At the DFT (r2SCAN) level, NaLa3O4 [I4_132] (nonmagnetic calculation) shows a density of 6.39 g/cc, a cohesive energy Ec of 5.94 eV atom⁻¹ and a total DOS at the Fermi energy of 0.359 per eV per atom.

According to DFT (r2SCAN), scandium monogermanide [Pnma] has a density of 5.13 g/cc, a decomposition energy ΔEd (compound minus competing phases) of 13 meV atom⁻¹, a cohesive energy Ec of 4.84 eV atom⁻¹ and a total DOS at the Fermi energy of 0.42 per eV per atom.

At the DFT (r2SCAN) level, HfIr3H [R3m] shows a density of 19.41 g/cc, a decomposition energy ΔEd (compound minus competing phases) of 44 meV atom⁻¹, a cohesive energy Ec of 6.65 eV atom⁻¹ and a total DOS at the Fermi energy of 0.27 per eV per atom.

At the DFT (r2SCAN) level, K3NaO [Pm-3m] shows a density of 1.52 g/cc, a decomposition energy ΔEd (compound minus competing phases) of 182 meV atom⁻¹ and a cohesive energy Ec of 1.87 eV atom⁻¹.

At the DFT (r2SCAN) level, CePtSn [F-43m] shows a density of 10.05 g/cc and a cohesive energy Ec of 5.35 eV atom⁻¹.

At the r²SCAN+U level, CaCo6O12 [C2/m] shows a density of 4.38 g/cc and a decomposition energy ΔEd (compound minus competing phases) of 90 meV atom⁻¹.

At the DFT (r2SCAN) level, BeSiSe3 [Cc] shows a density of 4.14 g/cc, a decomposition energy ΔEd (compound minus competing phases) of 102 meV atom⁻¹ and a cohesive energy Ec of 3.80 eV atom⁻¹.

At the DFT (r2SCAN) level, kyanite (Al2SiO5) shows a density of 3.67 g/cc, a decomposition energy ΔEd (compound minus competing phases) of -6 meV atom⁻¹ and a cohesive energy Ec of 6.45 eV atom⁻¹. As measured, it has a density of 3.62 g/cm³ (kyanite, single crystal).

According to r²SCAN+U, hexagonal gadolinium orthoferrite [P6_3cm] has a density of 6.71 g/cc and a decomposition energy ΔEd (compound minus competing phases) of 53 meV atom⁻¹. Experimentally, GdFeO3 (orthorhombic perovskite, Pnma) has a density of 7.52 g/cm³.

At the DFT (r2SCAN) level, Bi2O2S [Pnnm] shows a density of 8.87 g/cc, a decomposition energy ΔEd (compound minus competing phases) of -29 meV atom⁻¹ and a cohesive energy Ec of 3.68 eV atom⁻¹.

At the r²SCAN+U level, Lu2CuO4 [I4/mmm] shows a density of 9.65 g/cc and a decomposition energy ΔEd (compound minus competing phases) of 84 meV atom⁻¹.

According to r²SCAN+rVV10, PbSbTe [P3m1] has a density of 7.58 g/cc, a decomposition energy ΔEd (compound minus competing phases) of 63 meV atom⁻¹ and a cohesive energy Ec of 3.06 eV atom⁻¹.